Crystal  Functional  Remark  Result
Pb(111) on Ta-ended Ta2N(0001) (ε-Fe2N structure)  r²SCAN+rVV10  -  ideal work of separation 2.52 J/m²; W_ad (capped at 2γ_metal) 0.93 J/m²; equilibrium contact angle 0 °; interface spacing 2.45 Å
SrH2(001) with a Nb2O5(001) overlayer  r²SCAN+rVV10 with HSE06 band edges  -  valence band offset of Nb2O5 with respect to SrH2 -2.14 eV; conduction band offset of Nb2O5 with respect to SrH2 -2.24 eV
Hf2Ga3 deposited on 4H-SiC(0001)  r²SCAN with HSE06 band edges  this method failed its lab check  n-type barrier height 1.04 eV; p-type barrier height 2.10 eV
TiW(100) [bcc (100)] on top of CdAs2O6(10-12)  r²SCAN+rVV10  this method failed a lab check: work of separation  ideal work of separation 4.08 J/m²
HgI2(001) with a GeSb2Te4(0001) overlayer  r²SCAN+rVV10 with HSE06 band edges  -  valence band offset of GeSb2Te4 with respect to HgI2 1.51 eV
WNi4 on ZnO(10-10)  r2SCAN  -  interfacial energy 1.83 J/m²
monolayer SnS2 stacked on monolayer HfNCl  HSE06 with r²SCAN's spin-orbit shift  -  theoretical band gap of HfNCl 3.373 eV; theoretical band gap of SnS2 2.457 eV
amorphous Si0.9Y0.1O1.67N0.19/3C-SiC  dielectric-dependent PBE0  a learned potential made the glass; this method failed its lab check  theoretical dielectric film band gap (E_g) 7.878 eV
Ba2ZnAs2(010) with a cubic GaN(110) overlayer  r²SCAN+rVV10 with HSE06 band edges  -  valence band offset of GaN with respect to Ba2ZnAs2 -1.91 eV; conduction band offset of GaN with respect to Ba2ZnAs2 -0.03 eV
Rh deposited on GaN(10-10)  r2SCAN  -  interfacial energy 2.09 J/m²
Ag(001) deposited on SrO-terminated SrTiO3(001) (cubic perovskite type)  r²SCAN+rVV10  -  interface spacing 2.65 Å
cubic PbTiO3(100) with an AgScSe2(10-10) overlayer  r²SCAN+rVV10 with HSE06 band edges  -  valence band offset of AgScSe2 with respect to PbTiO3 2.26 eV; conduction band offset of AgScSe2 with respect to PbTiO3 0.90 eV
HfSi on AlAs(001)  r²SCAN with HSE06 band edges  this method failed a lab check: a barrier's change between two contacts on one III–V crystal; this method failed a lab check: a barrier's change between two nitrides or other such compounds on Si or Ge  n-type barrier height 1.02 eV; p-type barrier height 0.97 eV
ScNiGa2 on AlP(001)  r2SCAN  -  interfacial energy 0.71 J/m²
amorphous Sc0.6Ti0.4O1.7/4H-SiC  r2SCAN  a learned potential made the glass  density ρ of the insulating film 3.516 g cm⁻³; gate dielectric optical permittivity ε_opt 4.293
Sr3SiO(100) on top of Sr2GeSe4(010)  r²SCAN+rVV10  -  ideal work of separation 1.13 J/m²; minimum atom–atom distance between film and substrate 2.47 Å; interface dipole Δ -0.35 eV